Computed values

## gas-phase EI fragmentation pathway GeCl3(NC4H8) + e⁻ → GeCl2(NC4H8) + Cl⁺ + 2e⁻, ligand: pyrrolidino
B2GP-PLYP-D3(BJ)//ωB97X-D3(BJ) results
remark: not checked against measurements
thermochemical onset at 0 K: 16.68 eV

## gas-phase electron–TaF5(OH2) collision process yielding the TaF4(OH2)⁺ fragment ion, a neutral F atom and 2 free electrons
r2SCAN-D4//ωB97X-D3(BJ) results
remark: not checked against measurements
thermochemical onset at 0 K: 12.85 eV

## gas-phase reaction e + GeH(CF3) → CF3⁺ + GeH + 2e
CCSD(T)//ωB97X-D3(BJ) results
remark: not checked against measurements
thermochemical onset at 0 K: 11.74 eV

## gas-phase dissociative electron attachment e⁻ + SbH2(SiMe3) → SbH(SiMe3)⁻ + H
B2GP-PLYP-D3(BJ)//ωB97X-D3(BJ) results
remark: not checked against measurements
thermochemical onset at 0 K: 1.20 eV